At the HSE06 level, RbK3Cu4O4 (Imm2) shows a mean interatomic distance between rubidium and its 2 nearest neighbouring atoms of 2.742 Å.